Calculated properties

Crystal & Space group & Case & Method & Remark & Result \\
\hline
β-Si3N4(0001) with 6.0 NH2 and 6.0 NH per nm² & - & band of the symmetric N-H stretch of NH2 bonded to Si (one mode per cell) at the reacting site after the step N-H* + MoF6 → N-MoF5* + HF, 1.5 nm² cell & GGA-PBEsol & not checked against measurements; the product may have lower forms & infrared intensity (per cell, field normal to the surface) 3.5 km/mol \\
gas-phase reaction Ta(NtBu)(NEt2)3 → Ta(NtBu)(NEt2)2 + NEt2 & - & - & a collision-limit estimate on ωB97M-V//PBE0-D3(BJ) & not checked against measurements & log10 of an upper bound on the high-pressure rate constant in s⁻¹ (200 °C) -20.7; log10 of an upper bound on the high-pressure rate constant in s⁻¹ (300 °C) -13.4; log10 of an upper bound on the high-pressure rate constant in s⁻¹ (400 °C) -8.3 \\
amorphous 1:1:4 indium-gallium-zinc oxide & - & Zn atom (bonded to 4 O; 2.79 Å from the defect) at interstitial H (charge +1; as a hydroxyl; nearest metals Zn at 2.3 Å, Zn at 2.4 Å, Zn at 2.5 Å, Zn at 2.6 Å and In at 2.7 Å) & HSE06 on r2SCAN geometries & such values missed their lab check; a learned potential made the glass; the sign means little, as η is near 1 & quadrupole coupling C_Q of ⁶⁷Zn -9.3 MHz \\
the (11-20) twin boundary in WC-type TaN & - & - & r²SCAN & - & shortest N-N distance 2.56 Å; shortest N-Ta distance 2.09 Å; shortest Ta-Ta distance 2.88 Å \\
hexafluoroacetylacetone (enol) adsorbed on amorphous Si2N2O with 1.7 NH2, 3.4 OH and 3.4 NH per nm² & - & 0.85 intact molecules per nm² & rev-vdW-DF2//r2SCAN+rVV10 & not checked against measurements; one small patch, and a learned potential made the glass; the surface is metastable, as it has a lower form; at best metastable, as a reacted form is lower in r2SCAN+rVV10 & adsorption energy (negative if bound) -0.58 eV \\
interstitial H at the (113) twin boundary in C54 TiSi2 & - & 1.4 solute atoms per nm², with a the shortest axis and c the longest & RPBE & not checked against measurements & segregation energy from the same sort of site in bulk TiSi2 (negative if bound) (most stable site) -0.57 eV \\
InGaZnO$_4$ in the amorphous state & - & Zn atom (bonded to 4 O; 3.14 Å from the defect) at interstitial H (charge -1; as a hydroxyl; nearest metals Ga at 2.4 Å, In at 2.5 Å, In at 2.7 Å, In at 2.9 Å and In at 3.1 Å) & HSE06 on r2SCAN geometries & such values missed their lab check; a learned potential made the glass; metals trap two of the electrons, and in HSE06 such forms are almost never as stable as charge +1; includes a lasting rearrangement of the glass & quadrupole coupling C_Q of ⁶⁷Zn 30.4 MHz \\
amorphous indium-gallium oxide (3:1 In:Ga) & - & In atom (bonded to 5 O; to 6 O without the defect; 2.53 Å from the defect) at an O vacancy (charge 0; the missing O was bonded to 3 In and 1 Ga; nearest metals In at 1.9 Å, In at 2.2 Å, In at 2.5 Å, Ga at 3.1 Å and Ga at 3.5 Å) & HSE06 on r2SCAN geometries & such values missed their lab check, which had only other elements; a learned potential made the glass; it may ionize in a larger cell; includes a lasting rearrangement of the glass; the sign means little, as η is near 1 & quadrupole coupling C_Q of ¹¹⁵In 302 MHz \\
amorphous indium-zinc oxide (2:1 In:Zn) & - & O atom (bonded to 4 In; 3.86 Å from the defect) at an O vacancy (charge 0; the missing O was bonded to 2 In and 2 Zn; nearest metals In at 1.7 Å, Zn at 2.2 Å, In at 2.4 Å, Zn at 2.6 Å and Zn at 3.3 Å) & r²SCAN & such values missed their lab check; a learned potential made the glass & quadrupole coupling C_Q of ¹⁷O 3.54 MHz; field-gradient asymmetry η 0.17 \\
rutile modification of TiO$_2$ & - & (111) layer at 25% of the full epitaxial strain imposed by WO$_2$, C2/c symmetry, ideal rutile setting with a ≤ b, single-domain response at constant strain and 0 K & LDA & the same calculation in r2SCAN+rVV10 missed its lab check; undoped rutile TiO2 comes out much too soft & mean static permittivity 213; static permittivity normal to the film 231; static permittivity along a 149; static permittivity along b 149; static permittivity along c 341 \\
a 4-atom Pt cluster on W(110) & - & lowest form found, unreacted with the surface & GGA-PBEsol & the same calculation in r2SCAN+rVV10 missed its lab check & binding energy per atom against isolated adatoms (positive if bound) 0.17 eV; energy to detach one atom as an isolated adatom 0.30 eV; energy per atom relative to the bulk metal -0.85 eV; energy to split into adsorbed clusters of 2 and 2 atoms 0.48 eV \\
In$_2$O$_3$ in the amorphous state & - & In atom (bonded to 6 O at 2.11 to 2.25 Å) (the higher in coupling of 2 such), undefected host, quenched structure no. 4 & r2SCAN with semicore states & such values missed their lab check, which had only other elements; a learned potential made the glass & quadrupole coupling C_Q of ¹¹⁵In 182 MHz \\
Lu$_5$Ge$_3$ & P6$_3$/mcm, No. 193 & geometry optimized at the r²SCAN level & HSE06 + Boltzmann transport with a constant mean free path & the same calculation in r2SCAN missed its lab check & apparent carrier density from the size of the mean Hall coefficient at 295 K 0.525 ×10²² cm⁻³; Hall mobility at 295 K per nm of mean free path 3.14 cm²/(V s) \\
reactant complex of the gas-phase abstraction Ni(tmeda)Cl2 + SiH3 → Ni(tmeda)Cl + SiH3Cl & - & doublet; tmeda: tetramethylethylenediamine & ωB97M-V//ωB97X-D3(BJ) & not checked against measurements & enthalpy at 298 K relative to the separated reactants -119.0 kJ/mol \\
substitutional Si on the Ru site at the Σ3 (111)[1$\bar{1}$0] symmetric tilt grain boundary of CsCl-type RuAl & - & X_Ru substitutional at the GB, distance to GB plane 1.2 Å, one X atom per 0.62 nm² & r²SCAN & not checked against measurements & segregation energy from a substitutional site in bulk RuAl (negative if bound) -1.38 eV \\
gaseous Co(CO)4 & - & p = 10 Pa, p(N$_2$) = 100 Pa & unimolecular rate theory on ωB97M(2)//PBE0-D3(BJ) & the same calculation in ωB97M-V missed its lab check on main-group rates; far from the other functionals; a ground state's spin is unsure & log10 of an upper bound on the total one-step unimolecular decomposition rate in s⁻¹ (100 °C) -10.6; log10 of an upper bound on the total one-step unimolecular decomposition rate in s⁻¹ (200 °C) -4.2; log10 of an upper bound on the total one-step unimolecular decomposition rate in s⁻¹ (300 °C) -0.1; log10 of an upper bound on the total one-step unimolecular decomposition rate in s⁻¹ (400 °C) 2.8; temperature at which an upper bound on the total one-step unimolecular decomposition rate reaches 0.01 s⁻¹ 250 °C \\
rock salt AlN with Zn on 2.08% of the cation sites and O on 2.08% of the anion sites & - & stress-free, one quasi-random Al47ZnN47O cell & HSE06 on r2SCAN+rVV10 geometries & not checked against measurements & highest filled level relative to the wurtzite phase's (aligned at the anions) 0.75 eV; lowest empty level relative to the wurtzite phase's (aligned at the anions) 1.37 eV \\
the product complex of the gas-phase silylation InCp + SiH4 → In(SiH3) + CpH & - & singlet & PBE0-D3(BJ)//ωB97X-D3(BJ) & not checked against measurements & enthalpy at 298 K relative to the separated reactants 102.0 kJ/mol \\
product complex of the gas-phase protolysis InCp + HCOOH → In(HCOO) + CpH & - & S = 0 & ωB97X-D3(BJ) & - & In-C distance (bond that the reaction breaks) 3.06 Å; In-C Mayer bond order (bond that the reaction breaks) 0.23; H-O distance (bond that the reaction breaks) 5.10 Å; H-O Mayer bond order (bond that the reaction breaks) 0.00; In-O distance (bond that the reaction forms) 2.38 Å; In-O Mayer bond order (bond that the reaction forms) 0.67 \\
MoSi$_2$ & I4/mmm, No. 139 & vacancy-mediated Au diffusion, on the Mo sublattice, in a pair with one Mo vacancy & PBEsol on r2SCAN geometries & not checked against measurements; may not be converged with the cell's size & solute-vacancy binding energy (positive if they attract) 0.35 eV \\
clean, 2×1-reconstructed (001) face of silicon & - & band of the Ge-Si stretch of SiH3 bonded to Ge (mixed with the motion of the slab's own bonds; one mode per cell) at the reacting site after the step SiH4(g) → SiH3* + H* (at neighbouring atoms of two dimers in one row (bare Si and bare Ge)), 2.4 nm² per periodic cell & rev-vdW-DF2 & not checked against measurements; the product may have lower forms & infrared intensity (per cell, field normal to the surface) 0.0 km/mol \\
amorphous 4:1:1 indium-gallium-zinc oxide & - & hydroxyl's H at an O vacancy holding two H (charge +2) & r²SCAN & such values missed their lab check, which had only other elements; a learned potential made the glass; some sites include a lasting rearrangement of the glass & size of the quadrupole coupling C_Q of ²H (mean over 4 sites) 0.216 MHz; size of the quadrupole coupling C_Q of ²H (lowest of 4 sites) 0.165 MHz; size of the quadrupole coupling C_Q of ²H (highest of 4 sites) 0.283 MHz; scatter (1σ) of the size of the quadrupole coupling C_Q of ²H (over 4 sites) 0.055 MHz \\
dissociation of adsorbed CH$_2$NHC into adsorbed CHNHC and H on Ru(10$\bar{1}$1) & - & - & optB88-vdW//rev-vdW-DF2 & the same calculation in rev-vdW-DF2 missed its lab check & activation barrier from the adsorbed reactant 0.50 eV \\
reaction Al(Me-amd)* → Al* + Me-amd* on Al-terminated θ-CuAl2(001) & - & Me-amd: N,N'-dimethylacetamidinate & r2SCAN+rVV10//rev-vdW-DF2 & this method puts whole depositions too far uphill & reaction energy (each species adsorbed separately) -0.28 eV \\